DFT results

Task: estimate the GGA-PBEsol result for a neutral vacant iron site (next to 2 Fe, 8 Ni and 2 Pt) in Fe$_3$PtNi$_4$ in I4/mmm (32-atom host supercell).
Answer: near-Fermi-level density of states (DOS, window half-width ≈ 0.4 eV) 0.837 states/eV per atom, degree of spin polarisation around E$_F$ -48.89 %, net spin magnetisation per cell 42.76 μ_B and highest spin magnetic moment among all atomic sites 2.916 μ_B

Q: What does r²SCAN+rVV10 give for the neutral aluminum self-interstitial in Sc$_2$CoAl$_8$ in P4/mmm (33-atom host supercell)?
A: The near-Fermi-level density of states (DOS, window half-width ≈ 0.4 eV) is 0.344 states/eV per atom.